formula  symmetry  theory  result
Sc3Pd2  P4/mmm  r2SCAN  ωp 3.97 eV; vF,rms 4.18 ×10⁵ m/s; ρ0λ product 14.8 ×10⁻¹⁶ Ω m²; ħω_p,min 1.09 eV; ωp,max 4.79 eV; figure of merit ρλ along the optimal transport axis 10.3 ×10⁻¹⁶ Ω m²
Ti3RuIr2  P4/mmm  r2SCAN  ωp 4.67 eV; vF,rms 4.31 ×10⁵ m/s; ρ0λ product 10.4 ×10⁻¹⁶ Ω m²; ħω_p,min 4.07 eV; ωp,max 5.68 eV; figure of merit ρλ along the optimal transport axis 6.99 ×10⁻¹⁶ Ω m²
Mg2IrAg  Fm-3m  r2SCAN  ωp 6.39 eV; vF,rms 8.65 ×10⁵ m/s; ρ0λ product 11.0 ×10⁻¹⁶ Ω m²
CaAl2Ge2  P63/mmc  r2SCAN  ωp 1.44 eV; vF,rms 3.92 ×10⁵ m/s; ρ0λ product 100 ×10⁻¹⁶ Ω m²; ħω_p,min 1.28 eV; ωp,max 1.72 eV; figure of merit ρλ along the optimal transport axis 73.6 ×10⁻¹⁶ Ω m²
BaGa2Al2  I4/mmm  r2SCAN  ωp 3.71 eV; vF,rms 6.89 ×10⁵ m/s; ρ0λ product 26.4 ×10⁻¹⁶ Ω m²; ħω_p,min 2.41 eV; ωp,max 4.21 eV; figure of merit ρλ along the optimal transport axis 21.2 ×10⁻¹⁶ Ω m²
Ti5Ru4In  P4/mmm  r2SCAN  ωp 2.14 eV; vF,rms 3.29 ×10⁵ m/s; ρ0λ product 39.1 ×10⁻¹⁶ Ω m²; ħω_p,min 0.98 eV; ωp,max 2.52 eV; figure of merit ρλ along the optimal transport axis 28.7 ×10⁻¹⁶ Ω m²
Sr4Pd4Si  P42/n  r2SCAN  ωp 2.47 eV; vF,rms 3.71 ×10⁵ m/s; ρ0λ product 31.6 ×10⁻¹⁶ Ω m²; ħω_p,min 2.44 eV; ωp,max 2.49 eV; figure of merit ρλ along the optimal transport axis 31.2 ×10⁻¹⁶ Ω m²
AgSe5  Cc  r2SCAN+rVV10  ωp 1.18 eV; vF,rms 1.98 ×10⁵ m/s; ρ0λ product 77.8 ×10⁻¹⁶ Ω m²; ħω_p,min 0.69 eV; ωp,max 1.66 eV; figure of merit ρλ along the optimal transport axis 45.1 ×10⁻¹⁶ Ω m²
Nb4SnC2As  P-6m2  r2SCAN  ωp 4.75 eV; vF,rms 5.19 ×10⁵ m/s; ρ0λ product 12.6 ×10⁻¹⁶ Ω m²; ħω_p,min 3.46 eV; ωp,max 5.28 eV; figure of merit ρλ along the optimal transport axis 10.3 ×10⁻¹⁶ Ω m²
WFe14Al  P4/mmm  r2SCAN  ωp 3.09 eV; vF,rms 2.94 ×10⁵ m/s; ρ0λ product 17.6 ×10⁻¹⁶ Ω m²; ħω_p,min 3.04 eV; ωp,max 3.12 eV; figure of merit ρλ along the optimal transport axis 17.1 ×10⁻¹⁶ Ω m²
TiPt2Zn2Ga  Pmc21  r2SCAN  ωp 2.93 eV; vF,rms 4.11 ×10⁵ m/s; ρ0λ product 25.5 ×10⁻¹⁶ Ω m²; ħω_p,min 1.52 eV; ωp,max 4.30 eV; figure of merit ρλ along the optimal transport axis 13.2 ×10⁻¹⁶ Ω m²
Y4ScZn5  P4/mmm  r2SCAN  ωp 3.76 eV; vF,rms 3.66 ×10⁵ m/s; ρ0λ product 14.0 ×10⁻¹⁶ Ω m²; ħω_p,min 2.94 eV; ωp,max 4.11 eV; figure of merit ρλ along the optimal transport axis 12.1 ×10⁻¹⁶ Ω m²
La2Pt8B  Amm2  r2SCAN  ωp 3.20 eV; vF,rms 4.70 ×10⁵ m/s; ρ0λ product 24.4 ×10⁻¹⁶ Ω m²; ħω_p,min 2.44 eV; ωp,max 4.15 eV; figure of merit ρλ along the optimal transport axis 15.2 ×10⁻¹⁶ Ω m²
Ca2Pd3Zn  R-3m  r2SCAN  ωp 4.44 eV; vF,rms 6.92 ×10⁵ m/s; ρ0λ product 18.4 ×10⁻¹⁶ Ω m²; ħω_p,min 3.99 eV; ωp,max 5.23 eV; figure of merit ρλ along the optimal transport axis 14.6 ×10⁻¹⁶ Ω m²
Sc2MgPd2  Immm  r2SCAN  ωp 4.13 eV; vF,rms 4.10 ×10⁵ m/s; ρ0λ product 12.9 ×10⁻¹⁶ Ω m²; ħω_p,min 2.88 eV; ωp,max 5.63 eV; figure of merit ρλ along the optimal transport axis 7.80 ×10⁻¹⁶ Ω m²
TiFeAs  P-62m  r2SCAN  ωp 1.71 eV; vF,rms 1.78 ×10⁵ m/s; ρ0λ product 32.1 ×10⁻¹⁶ Ω m²; ħω_p,min 1.23 eV; ωp,max 2.41 eV; figure of merit ρλ along the optimal transport axis 17.6 ×10⁻¹⁶ Ω m²
Zn2GaAl4  R-3m  r2SCAN  ωp 10.35 eV; vF,rms 13.9 ×10⁵ m/s; ρ0λ product 6.69 ×10⁻¹⁶ Ω m²; ħω_p,min 10.20 eV; ωp,max 10.64 eV; figure of merit ρλ along the optimal transport axis 6.68 ×10⁻¹⁶ Ω m²
NbNiCuZn  F-43m  r2SCAN  ωp 2.81 eV; vF,rms 3.38 ×10⁵ m/s; ρ0λ product 21.9 ×10⁻¹⁶ Ω m²
LaRhIrAs2  P4/nmm  r2SCAN  ωp 3.24 eV; vF,rms 3.66 ×10⁵ m/s; ρ0λ product 18.8 ×10⁻¹⁶ Ω m²; ħω_p,min 1.90 eV; ωp,max 3.74 eV; figure of merit ρλ along the optimal transport axis 14.3 ×10⁻¹⁶ Ω m²
Ba2Pt4CuGe3  P-4m2  r2SCAN  ωp 4.29 eV; vF,rms 5.34 ×10⁵ m/s; ρ0λ product 14.7 ×10⁻¹⁶ Ω m²; ħω_p,min 3.02 eV; ωp,max 4.80 eV; figure of merit ρλ along the optimal transport axis 11.7 ×10⁻¹⁶ Ω m²
CaFeIrC2  Cm  r2SCAN  ωp 1.91 eV; vF,rms 2.88 ×10⁵ m/s; ρ0λ product 41.4 ×10⁻¹⁶ Ω m²; ħω_p,min 1.32 eV; ωp,max 2.15 eV; figure of merit ρλ along the optimal transport axis 34.3 ×10⁻¹⁶ Ω m²
LaFe9Al4  I4/mcm  r2SCAN  ωp 3.10 eV; vF,rms 2.96 ×10⁵ m/s; ρ0λ product 18.3 ×10⁻¹⁶ Ω m²; ħω_p,min 2.72 eV; ωp,max 3.75 eV; figure of merit ρλ along the optimal transport axis 12.3 ×10⁻¹⁶ Ω m²
BaSr2Pd  Pnna  r2SCAN  ωp 1.29 eV; vF,rms 2.54 ×10⁵ m/s; ρ0λ product 83.1 ×10⁻¹⁶ Ω m²; ħω_p,min 1.16 eV; ωp,max 1.46 eV; figure of merit ρλ along the optimal transport axis 59.4 ×10⁻¹⁶ Ω m²
Sr2Pt3GeSi4  P-4m2  r2SCAN  ωp 4.74 eV; vF,rms 6.51 ×10⁵ m/s; ρ0λ product 15.4 ×10⁻¹⁶ Ω m²; ħω_p,min 2.20 eV; ωp,max 5.59 eV; figure of merit ρλ along the optimal transport axis 11.4 ×10⁻¹⁶ Ω m²
Ba2CuPtO6  P-3m1  r2SCAN+U  ωp 1.53 eV; vF,rms 1.68 ×10⁵ m/s; ρ0λ product 36.7 ×10⁻¹⁶ Ω m²; ħω_p,min 0.87 eV; ωp,max 2.35 eV; figure of merit ρλ along the optimal transport axis 16.8 ×10⁻¹⁶ Ω m²
PrPtAl  Pnma  r2SCAN  ωp 3.10 eV; vF,rms 3.58 ×10⁵ m/s; ρ0λ product 20.9 ×10⁻¹⁶ Ω m²; ħω_p,min 2.57 eV; ωp,max 3.43 eV; figure of merit ρλ along the optimal transport axis 18.0 ×10⁻¹⁶ Ω m²
Sc8CoSn2  Immm  r2SCAN  ωp 2.43 eV; vF,rms 2.40 ×10⁵ m/s; ρ0λ product 22.1 ×10⁻¹⁶ Ω m²; ħω_p,min 2.01 eV; ωp,max 2.91 eV; figure of merit ρλ along the optimal transport axis 15.3 ×10⁻¹⁶ Ω m²
LaSc2O4  Fd-3m  r2SCAN  ωp 3.01 eV; vF,rms 3.42 ×10⁵ m/s; ρ0λ product 18.8 ×10⁻¹⁶ Ω m²
Y2VIr4Ge3  P-4m2  r2SCAN  ωp 2.48 eV; vF,rms 2.80 ×10⁵ m/s; ρ0λ product 24.7 ×10⁻¹⁶ Ω m²; ħω_p,min 1.05 eV; ωp,max 2.95 eV; figure of merit ρλ along the optimal transport axis 17.7 ×10⁻¹⁶ Ω m²
CrPd6Al  Cmmm  r2SCAN  ωp 3.24 eV; vF,rms 2.98 ×10⁵ m/s; ρ0λ product 16.0 ×10⁻¹⁶ Ω m²; ħω_p,min 2.62 eV; ωp,max 3.95 eV; figure of merit ρλ along the optimal transport axis 11.2 ×10⁻¹⁶ Ω m²
La3Si3Cl2  C2/m  r2SCAN+rVV10  ωp 1.85 eV; vF,rms 3.34 ×10⁵ m/s; ρ0λ product 51.1 ×10⁻¹⁶ Ω m²; ħω_p,min 0.62 eV; ωp,max 2.84 eV; figure of merit ρλ along the optimal transport axis 22.8 ×10⁻¹⁶ Ω m²
Mo2Al  P-3m1  r2SCAN  ωp 5.95 eV; vF,rms 6.72 ×10⁵ m/s; ρ0λ product 9.75 ×10⁻¹⁶ Ω m²; ħω_p,min 5.26 eV; ωp,max 6.26 eV; figure of merit ρλ along the optimal transport axis 8.95 ×10⁻¹⁶ Ω m²